Calculations on an O atom (bonded to 2 In and 2 Zn; 3.21 Å from the defect) at an O vacancy holding two H (charge 0; as two H on metals; the missing O was bonded to 2 In and 2 Zn; nearest metals Zn at 1.8 Å, In at 2.2 Å, In at 2.4 Å, Zn at 3.0 Å and Ga at 3.4 Å) in amorphous In-Ga-Zn-O (In:Ga:Zn = 1:1:2) with HSE06 on r²SCAN geometries (remark: such values missed their lab check; a learned potential made the glass) yield a quadrupole coupling C_Q of ¹⁷O of -2.43 MHz. Calculations on a nitrogen–sulfur defect pair (N_C–S_C) in 4H-SiC (4H, q = +1, Cs symmetry) with RPBE at r²SCAN's lattice yield a mean distance from N to 3 Si neighbours (for the defect's N, 96-site cell, one k-point) of 1.858 Å. Calculations on ScGe2 (Cmcm) (r2SCAN structure, axes c < a < b) with HSE yield a ballistic conductance per area (across the (111) plane) of 0.627 ×10¹⁵ S/m². Calculations on a silicon interstitial (Siᵢ) in zinc-blende BN (charge state q = 0) with HSE (remark: from a small supercell, whose images affect the defect strongly) yield an on-site force constant of Si (softest direction) of 32.3 eV/Å², an on-site force constant of Si (intermediate direction) of 44.5 eV/Å² and an on-site force constant of Si (stiffest direction) of 45.4 eV/Å².